Simulation summary

* Sn3GeO8 in Immm, orthorhombic, arsenic-for-germanium substitution (As_Ge): a hydrogen-like model (on r²SCAN's band mass) (remark: a hydrogen-like estimate) donor level below the CBM (HSE06) 0.02 eV, ionisation energy of the defect's deepest level with respect to the nearer band edge (HSE06) 0.02 eV